uncovered (111) face of rhodium, surface Rh atom (bonded to 9 Rh, and to Mg of the adsorbate; level with the adsorbate-free surface's top heavy atom; one of 2 alike) beside intact adsorbed MgCp2, surface concentration Γ = 1.01 nm⁻² by r2SCAN ΔSCF on r2SCAN+rVV10 geometries (remark: its lab check passed, but had no case like this; partly dissociated, with a bond stretched by over 18%; at best metastable, as a reacted form is lower) => rhodium 3d5/2 electron binding energy below the Fermi level after calibration against a single experimental peak 306.73 eV, EB(Rh 3d5/2) − EB(substrate Rh 3d5/2) -0.49 eV, initial-state contribution to the Rh 3d5/2 core-level shift relative to the substrate peak -0.59 eV, Rh 3d5/2 XPS shift due to final-state effects, measured from the substrate's own peak 0.10 eV